DFT results

## In20As11N9 (P21), no spin
r2SCAN+rVV10 results
volume per atom: 22.0 Å3/atom

## Ca4TiO5 (C2/m)
r2SCAN results
volume per atom: 13.9 Å3/atom

## Zr2CrAg (P4/n)
r2SCAN results
volume per atom: 19.6 Å3/atom

## BiIrO3 (Cmcm)
r2SCAN+rVV10 results
volume per atom: 12.2 Å3/atom

## Ga2RuO6 (Pna21)
HSE06 results
volume per atom: 11.4 Å3/atom

## Ta3C (P21/m)
r2SCAN results
volume per atom: 15.0 Å3/atom

## Ca3Ga3As4 (C2/m)
r2SCAN results
volume per atom: 23.6 Å3/atom

## Cu2GaGe (Fm-3m)
r2SCAN results
volume per atom: 14.3 Å3/atom